Simulation summary

MS-B86bl gives NbW (Cmmm) a DOS within ~0.2 eV of EF of 0.625 states/eV per atom and an average band velocity magnitude at EF of 7.506 10⁵ m/s.
rev-vdW-DF2 gives RhLaGe3 (I4mm) a DOS within ~0.2 eV of EF of 0.315 states/eV per atom.
r2SCAN+rVV10 predicts that PtNi2 (Cmcm) has a DOS within ~0.2 eV of EF of 1.100 states/eV per atom, a degree of spin polarisation around EF of -76.63 % and a largest on-site spin moment of 0.881 μ_B.
r2SCAN+SOC predicts that PdSbAs (Pmn2_1) (-0.8% isotropic strain within the (001) plane) has a DOS within ~0.2 eV of EF of 0.373 states/eV per atom, an E_strained − E_unstrained of 1.750 meV per atom and a direction-averaged in-plane stress σip (positive for tension) of -1.650 GPa.
optB86b-vdW gives ordered In0.5Al0.5Au (P4/mmm) a DOS within ~0.2 eV of EF of 0.376 states/eV per atom and an average band velocity magnitude at EF of 10.43 10⁵ m/s.
r2SCAN+rVV10 gives AlHf2 (P-62m) (cell parameters taken from Ti2Al) a DOS within ~0.2 eV of EF of 0.614 states/eV per atom.
HSEsol predicts that CdCa4Ba (P4/mmm) (-1.5% isotropic strain within the (001) plane) has a DOS within ~0.2 eV of EF of 0.990 states/eV per atom.
DFT-PBEsol predicts that NbV2Si2 (P4/mbm) (cell parameters taken from Ti2NbSi2) has a DOS within ~0.2 eV of EF of 0.876 states/eV per atom.
hybrid DFT (HSE06) gives Cu2NbTi (P4/mmm) (cell parameters taken from TiNbZn2) a DOS within ~0.2 eV of EF of 0.922 states/eV per atom and an average band velocity magnitude at EF of 4.062 10⁵ m/s.
DFT-PBEsol gives ordered CdSe0.25Te0.75 (Cmmm) (cell parameters taken from Ca4SeTe3) a DOS within ~0.2 eV of EF of 0.552 states/eV per atom.
hybrid DFT (HSE06) predicts that Mo2Nb (Cmmm) has a DOS within ~0.2 eV of EF of 0.427 states/eV per atom.
DFT-PBEsol gives PbGaFe (F-43m) (remark: not the ground state) a DOS within ~0.2 eV of EF of 1.172 states/eV per atom, an average band velocity magnitude at EF of 2.994 10⁵ m/s, a degree of spin polarisation around EF of -68.73 %, a G_VRH of 27.36 GPa, a Hill-averaged Young's modulus of 72.85 GPa and a C11 of 117.1 GPa.
DFT (r2SCAN) predicts that CdAg5Sr (I-4m2) has a DOS within ~0.2 eV of EF of 0.387 states/eV per atom.
AM05 gives HgAg2GeSe4 (I-42m) a DOS within ~0.2 eV of EF of 0.100 states/eV per atom.
DFT-PBEsol gives Ru3Fe (C2/m) (remark: not the ground state) a DOS within ~0.2 eV of EF of 1.209 states/eV per atom, an average band velocity magnitude at EF of 4.056 10⁵ m/s, a degree of spin polarisation around EF of -10.10 %, a G_VRH of 179.0 GPa, a Hill-averaged Young's modulus of 435.8 GPa and a largest on-site spin moment of 1.524 μ_B.
OFR2 gives SrLa2Ga3 (P4/mmm) a DOS within ~0.2 eV of EF of 0.610 states/eV per atom.